Compound & Space group & Theory & Formation enthalpy [eV per atom] & expt. \\
\hline
ScZrOs$_2$ & Fm$\bar{3}$m & r2SCAN meta-GGA & -0.55 & - \\
Y2V2O7 & P-1 & r²SCAN+U & -3.17 & - \\
Ca$_2$GeO$_4$ & Cmcm & r²SCAN0 & -2.76 & - \\
Ti2B3 & Cmcm & r2SCAN meta-GGA & -1.03 & - \\
SmAuSb$_2$ & P4/nmm & r2SCAN meta-GGA & -0.77 & - \\
ullmannite-type NiSbSe & - & r2SCAN meta-GGA & -0.31 & - \\
Y$_4$ZnS$_3$ & R$\bar{3}$m & r2SCAN meta-GGA & -1.78 & - \\
GdV$_2$O$_4$ & Fddd & r²SCAN+U & -2.87 & - \\
BaCuSF & P4/nmm & HSE06 hybrid DFT & -2.24 & - \\
B2 TiAl & Pm$\bar{3}$m & r2SCAN meta-GGA & -0.30 & TiAl (P4/mmm): formation enthalpy -0.3783 eV/atom (from fcc Al and alpha-Ti) \\
Pt$_5$Ag & P4/mmm & r2SCAN meta-GGA & 0.01 & - \\
ZnMnGa$_4$Se$_8$ & P$\bar{4}$ & r²SCAN+rVV10 & -0.77 & - \\
anti-ThCr2Si2-type Er$_2$BiO$_2$ & - & r2SCAN meta-GGA & -3.00 & - \\
Mg2GeSiN4 & Pc & r2SCAN meta-GGA & -1.05 & - \\
KGa$_3$ & I$\bar{4}$m2 & r2SCAN meta-GGA & -0.23 & - \\
ZrTiN & I41md & r2SCAN meta-GGA & -1.33 & - \\